- the gas-phase reaction AlH(CH3)2 → Al(CH3) + CH4: r2SCAN+rVV10//PBE0-D3(BJ) (remark: not checked against measurements) reaction enthalpy at 298 K 120.5 kJ/mol
- TaCl5-adsorbed α-quartz SiO2 (0001) surface, 9.7 geminal silanol groups/nm², intact molecule, surface coverage 0.70 nm^-2: r2SCAN+rVV10 (remark: this method missed its lab check) adsorption energy (negative if bound) -1.03 eV
- Mo(110) (clean surface), surface Mo atom (bonded to 10 Mo, and to C of the adsorbate; level with the adsorbate-free surface's top heavy atom) beside the adsorbed product of the step Me* → CH2* + H* (earlier: Me is adsorbed alone), adsorbed at a surface density of 0.89 × 10¹⁴ per cm²: PBEsol ΔSCF on r2SCAN+rVV10 geometries (remark: the product may have lower forms) core-level Mo 3d5/2 binding energy (from the Fermi level, calibrated to one measured line) 227.79 eV, core-level Mo 3d5/2 binding-energy shift (relative to the substrate's own line) -0.11 eV
- bare TiN(100), reaction Mo(PhEt)2 → C16H19Mo* + H* (by C-H scission, on the surface's metal atoms; Mo(PhEt)2 = bis(ethylbenzene)molybdenum) at a full inhibitor layer of pyridine (bound by pyridine → C5H4N* + ½ H2; 4.5 per nm²), 1.78 nm² cell, gas at 10 Pa: transition-state theory on optB88-vdW//r2SCAN+rVV10 (remark: not checked against measurements; a structure isn't fully relaxed; its electronic state is in doubt; other bonds change too; the inhibitors move aside, over an unknown barrier; with estimated vibrations) log10 of the reaction probability per collision (250 °C) -22.3
- gas-phase dissociative electron attachment e⁻ + GeF4(NHMe2) → GeF4⁻ + HNMe2: PBE0-D3(BJ)//ωB97X-D3(BJ) (remark: not checked against measurements) thermochemical threshold energy at 0 K -0.54 eV
- gas-phase dissociative electron attachment e⁻ + Ir(EtCp)(C2H4)2 → Ir(C2H4)2 + EtCp⁻: ωB97M-V//ωB97X-D3(BJ) (remark: not checked against measurements) thermochemical threshold energy at 0 K 2.12 eV
- a-InGaZnO4 at a low density of 4.75 g/cm³, O atom (bonded to 2 Ga and 1 Zn; 3.68 Å from the defect) at an O vacancy holding two H (charge +2; as one H on metal and a hydroxyl; the missing O was bonded to 2 In and 1 Ga; nearest metals Ga at 1.7 Å, In at 2.0 Å, In at 2.4 Å, Ga at 3.3 Å and Zn at 3.8 Å): r²SCAN (remark: not checked against measurements; a learned potential made the glass; without the cell's charged background, about 0.2 eV higher per unit of positive charge; with the core hole its sign may differ) initial-state O 1s binding-energy shift (relative to its element's mean in the defect-free film) 0.36 eV, initial-state O 1s binding-energy shift (relative to the same atom without the defect) 0.20 eV
- amorphous oxide of In and Ga in the atomic ratio 1:1, O atom (bonded to 3 Ga at 1.83 to 1.94 Å), defect-free, melt-quenched sample 2: r2SCAN with semicore states (remark: such values missed their lab check; a learned potential made the glass) quadrupole coupling C_Q of ¹⁷O 5.46 MHz